Calculated properties

Y₄SiPTe₂ (P2/m, #10) by DFT-PBEsol → DOS within ~0.4 eV of E_F 0.280 states/eV per atom, shear modulus (VRH average) 45.84 GPa, Young's modulus (Voigt–Reuss–Hill average) 113.7 GPa, maximum zone-centre phonon frequency ω_max of the modelled cell 313.9 cm-1, ν_H 0.240, polycrystalline longitudinal sound velocity 4.967 km/s
Y₄NbN₅(110) (I4, #79), 15.8 Å film by DFT-HSE06 → theoretical band gap 0.00 eV
15R-silicon carbide (R3m, #160), substitutional Se impurity at the Si site (Se_Si) (site 3 of 5), 1 in 35 by MS1 (remark: doubtful: it includes the strain energy of another functional's geometry) → substitutional energy 6.18 eV
Ti₃InAl₂(110) (P4/mmm, #123), 8.1 Å film by DFT-r2SCAN → work function Φ 4.11 eV
HfSeH₂ (R3m, #160), neutral Hf monovacancy (V_Hf), 32-atom cell by DD-PBE0 (remark: doubtful: the moment doesn't fit the electron count, so bands are partly filled on this k-mesh) → theoretical largest spacing between adjacent energy levels near the Fermi level 0.612 eV, theoretical HOMO-LUMO energy gap ΔE_HL 0.000 eV, total spin moment m_s of the cell 1 Bohr magnetons, largest on-site spin moment 0.269 Bohr magnetons
ordered Sn₀.₅Ge₃.₅C(100) (I-4m2, #119), 3.7 Å film by DFT-r2SCAN (remark: doubtful) → work function Φ 4.27 eV
SnGe₄SiN₈ (F-43m, #216), neutral N monovacancy (V_N) (next to 3 Ge and 1 Sn), 28-atom cell by DFT-r2SCAN → mean outward displacement of first-shell atoms from the defect site -0.029 Å, largest host-atom relaxation distance 0.343 Å
CrTaC₂(110) (P4/mmm, #123), 4.3 Å film by r²SCAN+SOC (remark: doubtful: it includes the strain energy of another functional's geometry) → surface energy σ 1.85 J m-2
FrICl₂ (R-3m, #166) by SG4 (remark: without LO-TO splitting) → highest optical phonon frequency at Γ 264 cm-1
Zn₃Ta₂O₈ (C2/c, #15), substitutional Br impurity at the O site (Br_O) (site 3 of 4), 1 in 16 by TM (remark: doubtful: it includes the strain energy of another functional's geometry) → substitutional energy 4.62 eV
Au8Ga2Sb (C2/m), (110) surface, 3.7 Å film by rev-vdW-DF2 → DOS within ~0.2 eV of E_F 0.338 states/eV per atom
Nb₆AsPS₁₂ (Pm, #6) by PET-MAD-S 1.6 (machine-learned potential) (remark: doubtful: the cell and its end members may not have kept one structure) → mixing energy relative to Nb₃AsS₆ and Nb₃PS₆ in the P21/m structure 0.904 meV per atom
Sr2AuN (P21/m), (110) surface, 8.9 Å film by DFT-PBEsol → VBM depth below vacuum 2.21 eV
In₂AlAs₂Sb(010) (Cm, #8), 6.5 Å film by HSE12 → VBM depth below vacuum 5.43 eV
In₃Ga₅Se₄S₄ (P1, #1), substitutional Sb impurity at the S site (Sb_S) (site 2 of 4), 1 in 8 by MACE-MPA-0 (machine-learned potential) (remark: doubtful: it includes the strain energy of another functional's geometry) → substitutional energy 1.58 eV
Pb₃SnS₄ (P-1, #2) by optB88-vdW → theoretical HOMO-LUMO energy gap ΔE_HL 0.181 eV